Simulation summary

## a Si vacancy with added 2 H near the interface of nitrided SiO2 on 4H-SiC(11-20), 2.2 Å into the 4H-SiC from interface 1
hybrid DFT (HSE06) results
remark: one site in one model; shallow levels aren't counted; the defect moves or rebonds away from this site; includes a wider rearrangement of the stack; a broken-symmetry spin state
stable charge state at the VBM of 4H-SiC: 2 e
thermodynamically stable charge state with the Fermi level at the 4H-SiC CBM: -2 e